Calculated properties

Within r2SCAN+rVV10, hexagonal WN(0001) deposited on hexagonal Ti5Si3(0001) is found to have a work of separation W_sep of 5.98 J m-2, a shortest film–substrate distance of 2.55 Å and a Φ(film) − Φ(substrate) of 0.921 eV. P4/mcc NbTe4(110) on I4/mmm Ca2ZnN2(110) was studied in r2SCAN+rVV10 (remark: this method failed a lab check: work of separation), where its work of separation W_sep equals 0.503 J m-2. Within r2SCAN+rVV10, tetragonal HfSiS(001) deposited on cubic ScPtSb(110) (remark: this method failed a lab check: work of separation) is found to have a work of separation W_sep of 0.894 J m-2. cubic ZnSe2(100) deposited on orthorhombic Cu2MgSiS4(110) was studied in r2SCAN+rVV10, where its work of separation W_sep equals 0.370 J m-2, its shortest film–substrate distance equals 2.62 Å and its potential step due to the interface dipole equals -0.496 eV.